{"compound": "rutile WO₂", "space_group": "P4₂/mnm, No. 136", "system": "(100) biaxial strain, ε = +0.5%", "method": "HSE06", "calculated Eg [eV]": 0.0}
{"compound": "CoB", "space_group": "I4₁/amd, No. 141", "experiment": "CoB (Pnma): band gap 0 eV (a metal, no gap)", "method": "PBEsol", "calculated Eg [eV]": 0.0}
{"compound": "Ba2Lu2AgAuSe2Te4", "space_group": "Amm2", "method": "HSE06", "calculated Eg [eV]": 1.3}
{"compound": "Sc₂TiN₃", "space_group": "Immm, No. 71", "method": "PBEsol+DMFT", "calculated Eg [eV]": 0.0}
{"compound": "TiCu2Al", "space_group": "Fm-3m", "system": "-1% biaxial strain in the (110) plane", "method": "PBEsol+DMFT", "calculated Eg [eV]": 0.0}
{"compound": "TaBiV₂O₁₀", "space_group": "Amm2, No. 38", "method": "DD-PBE0+SOC", "calculated Eg [eV]": 2.7}
{"compound": "ruarsite (RuAsS)", "space_group": "P2₁/c, No. 14", "experiment": "optical gap 1.2 eV (arsenopyrite type, 298 K, approximate, diffuse reflectance)", "method": "mTASK", "calculated Eg [eV]": 1.1}
{"compound": "SrMgC₂O₆", "space_group": "R-3, No. 148", "method": "r2SCAN", "calculated Eg [eV]": 5.7}
{"compound": "Pb₃W₂N₆", "space_group": "I4/mmm, No. 139", "system": "constrained to the Ca₃W₂N₆ lattice", "method": "HSE06", "calculated Eg [eV]": 0.0}
{"compound": "CdSiPBi", "space_group": "I212121", "method": "HSE06", "calculated Eg [eV]": 0.3}
{"compound": "BaZn₃Si", "space_group": "R3m, No. 160", "system": "constrained to the BaAu₃Si lattice", "method": "HSE12s", "calculated Eg [eV]": 0.0}
{"compound": "Cs2SiAsP", "space_group": "Ima2", "method": "HSE06", "calculated Eg [eV]": 1.9}